| formula | space group | case | theory | remark | result |
|---|---|---|---|---|---|
| Ge3Si3N8 | R3 | O substituting for N (next to 3 Ge), 1 in 16 | GGA-PBEsol | doubtful | cell spin magnetic moment 0.394 Bohr magnetons; maximum local spin moment 0.037 Bohr magnetons |
| TiSnS<sub>4</sub> | P3m1 | substitutional In on the Sn site, 1 out of 4 | PBE+D3(BJ) | doubtful: the moment doesn't fit the electron count, so bands are partly filled on this k-mesh | cell spin magnetic moment 0.877 Bohr magnetons; maximum local spin moment 0.068 Bohr magnetons |
| AgP2BiSe6 | - | neutral P-on-Se antisite (3-fold site) in a sheet, 30-atom cell | r²SCAN | doubtful: the moment doesn't fit the electron count, so bands are partly filled on this k-mesh | cell spin magnetic moment 0.503 Bohr magnetons; maximum local spin moment 0.083 Bohr magnetons |
| ordered Ga<sub>0.375</sub>Al<sub>0.625</sub>As | P3m1 | substitutional Ge on the Ga site (site 2 of 3), 1 out of 9 | GGA-PBE | doubtful | cell spin magnetic moment 0.249 Bohr magnetons; maximum local spin moment 0.026 Bohr magnetons |
| c-BN | - | substitutional C on the N site, 1 out of 27 | r2SCAN+D4 | doubtful: the moment doesn't fit the electron count, so bands are partly filled on this k-mesh | cell spin magnetic moment 0.764 Bohr magnetons; maximum local spin moment 0.137 Bohr magnetons |
| NaLiNb2Br12 | Pc | Te substituting for Br (site 4 of 12), 1 in 24 | r2SCAN+D3(BJ) | doubtful | cell spin magnetic moment 0.111 Bohr magnetons; maximum local spin moment 0.055 Bohr magnetons |
| SiO<sub>2</sub> | P6<sub>3</sub>22 | substitutional As on the O site (site 2 of 2), 1 out of 24 | r²SCAN | - | cell spin magnetic moment 1 Bohr magnetons; maximum local spin moment 0.309 Bohr magnetons |
| chalcopyrite MgSiP<sub>2</sub> | - | substitutional In on the Si site, x_In = 25% | r²SCAN | doubtful: the moment doesn't fit the electron count, so bands are partly filled on this k-mesh | cell spin magnetic moment 0.578 Bohr magnetons; maximum local spin moment 0.071 Bohr magnetons |
| AgNO3 | R3c | Cd substituting for Ag, 12.5% Cd | GGA-PBEsol | doubtful: the moment doesn't fit the electron count, so bands are partly filled on this k-mesh | cell spin magnetic moment 0.700 Bohr magnetons; maximum local spin moment 0.038 Bohr magnetons |
| wurtzite MgO | - | neutral Mg vacancy, 36 atoms/cell | PBE+D3(BJ) | - | cell spin magnetic moment 2 Bohr magnetons; maximum local spin moment 0.402 Bohr magnetons |
| ordered HfS<sub>1.5</sub>Se<sub>0.5</sub> | - | neutral S vacancy (site 1 of 3) in a sheet, 36 atoms/cell | LDA | doubtful: the moment doesn't fit the electron count, so bands are partly filled on this k-mesh | cell spin magnetic moment 0.755 Bohr magnetons; maximum local spin moment 0.058 Bohr magnetons |
| InGa4P5 | Cm | neutral Ga vacancy (site 3 of 4), 30-atom cell | GGA-PBE | doubtful | cell spin magnetic moment 0.997 Bohr magnetons |